DFT results

compound, symmetry, system, method, remark, result
intermetallic Ca3Pt2Au, "Cmmm, orthorhombic", -, r2SCAN, -, formation energy -0.91 eV atom⁻¹
intermetallic Ta3Mo, "Fm-3m, cubic", "neutral Mo antisite on the Ta site (MoTa) (next to 4 Mo and 4 Ta), 32-atom cell", LDA, -, density of states N(E) averaged over approximately EF ± 0.4 eV 1.062 states/eV per atom
Mg2MnCl6 (magnesium manganese chloride), -, "Cl-site S (SCl) (next to 1 Mg and 2 Mn) in a sheet, 1 in 18", HSE06, doubtful: it includes the strain energy of another functional's geometry, energy of substitution 2.68 eV
RbScTe2 (rubidium scandium telluride), "P6_3/mmc, hexagonal", -, HSE06, -, calculated largest gap near EF 1.680 eV; calculated energy gap between occupied and unoccupied states 1.680 eV
MgAl2Se4 (magnesium aluminum selenide), "I-42m, tetragonal", "Se-site As (AsSe), 1 in 20", HSE06, doubtful, calculated largest gap near EF 1.666 eV
2H-S2W, -, "S-site Si (SiS), 1 in 16", r²SCAN+rVV10, -, energy of substitution 3.99 eV
Sc5AlN6 (scandium aluminum nitride), "P-3m1, trigonal", "Sc-site Cd (CdSc) (site 3 of 3), 1 in 20", r²SCAN+D3(BJ), -, energy of substitution 6.90 eV
Ti5VC3 (titanium vanadium carbide), "Cmmm, orthorhombic", "neutral Ti vacancy (Vac_{Ti}) (site 3 of 4), 36-atom cell, from the pure elements", vdW-DF2, doubtful: it includes the strain energy of another functional's geometry, energy of formation 3.53 eV